Simulation summary

[DFT (LDA)] Lu-doped polar orthorhombic Hf0.5Zr0.5O2 (Pca2₁) with Lu on 6.25% of cation sites and charge-compensating vacancies on 1.56% of O sites, (111) thin film under 0% epitaxial strain, equal biaxial, one Hf15Zr15Lu2O63 SQS supercell, single-domain, Cartesian 1 along the longest lattice vector of the polar cell, 3 along +P with fluorite as the zero of polarization (remark: not checked against measurements): piezoelectric constant e33 = -1.36 C/m², piezoelectric constant e31 = -0.88 C/m², piezoelectric constant e32 = -1.37 C/m², piezoelectric constant e15 = -0.09 C/m², piezoelectric constant e24 = 0.74 C/m²
[DFT (LDA)] Ca-doped polar orthorhombic HfO2 (Pca2₁) with Ca on 3.12% of cation sites and charge-compensating vacancies on 1.56% of O sites, (111) thin film under 0% epitaxial strain, equal biaxial, one Hf31CaO63 SQS supercell, single-domain, Cartesian 1 along the longest lattice vector of the polar cell, 3 along +P with fluorite as the zero of polarization (remark: not checked against measurements): piezoelectric constant e33 = -1.36 C/m², piezoelectric constant e31 = -1.05 C/m², piezoelectric constant e32 = -1.34 C/m², piezoelectric constant e15 = -0.13 C/m², piezoelectric constant e24 = 0.66 C/m²
[r2SCAN+rVV10] wurtzite Al0.67Sc0.33N alloyed with Gd at 16.7% of the cation sites, stress-free, Al24Sc16Gd8N48 SQS supercell, one configuration, monodomain (remark: not checked against measurements): piezoelectric constant e33 = 2.69 C/m², piezoelectric constant e31 = -0.78 C/m², piezoelectric constant e15 = -0.28 C/m², piezoelectric constant e31,f of a clamped film = -2.70 C/m²
[DFT-PBEsol] polar orthorhombic (Pca21) HfO2 with Ba on 9.38% of the cation sites and compensating vacancies on 4.69% of the O sites, stress-free, one quasi-random Hf29Ba3O61 cell, single domain, axis 1 the long one and 3 along the polarization as counted from fluorite (remark: not checked against measurements; a more distorted form of the stress-free polar phase is lower): piezoelectric constant e33 = -1.65 C/m², piezoelectric constant e31 = -1.64 C/m², piezoelectric constant e32 = -1.74 C/m², piezoelectric constant e15 = -0.23 C/m², piezoelectric constant e24 = 0.36 C/m²
[DFT (r2SCAN)] wurtzite GaN alloyed with La at 16.7% of the cation sites, (0001) monodomain film, in-plane biaxial strain -3%, a single quasi-random Ga40La8N48 configuration (remark: not checked against measurements): piezoelectric constant e33 = 0.41 C/m², piezoelectric constant e31 = -0.73 C/m², piezoelectric constant e15 = -0.62 C/m², piezoelectric constant e31,f of a clamped film = -0.87 C/m²
[DFT (LDA)] La–Ce co-doped polar o-phase HfO2 (Pca2_1) with La on 12.5% and Ce on 6.25% of cation sites, compensated by vacancies on 3.12% of O sites, fully relaxed, one Hf26La4Ce2O62 special quasirandom structure (SQS), single-domain, x_1 along the long axis and x_3 along P, with P referenced to fluorite (remark: not checked against measurements; the polar phase is strongly distorted): piezoelectric constant e33 = -0.69 C/m², piezoelectric constant e31 = -0.16 C/m², piezoelectric constant e32 = -0.58 C/m², piezoelectric constant e15 = 0.31 C/m², piezoelectric constant e24 = 0.57 C/m²
[r2SCAN+rVV10] Mg-doped polar orthorhombic ZrO2 (Pca2₁) with Mg on 9.38% of cation sites and charge-compensating vacancies on 4.69% of O sites, fully relaxed, one Zr29Mg3O61 special quasirandom structure (SQS), single-domain, x_1 along the long axis and x_3 along P, with P referenced to fluorite (remark: not checked against measurements; a more distorted form of the stress-free polar phase is lower; functionals disagree widely): piezoelectric constant e33 = -0.43 C/m²
[DFT (r2SCAN)] La-substituted polar orthorhombic HfO2 with La on 6.25% of cation sites, having compensating vacancies on 1.56% and uncompensated vacancies on 1.56% of its O sites, fully relaxed, one Hf30La2O62 special quasirandom structure (SQS), single-domain, x_1 along the long axis and x_3 along P, with P referenced to fluorite (remark: not checked against measurements): piezoelectric constant e33 = -1.43 C/m², piezoelectric constant e31 = -1.89 C/m², piezoelectric constant e32 = -1.58 C/m², piezoelectric constant e15 = -0.35 C/m², piezoelectric constant e24 = 0.54 C/m²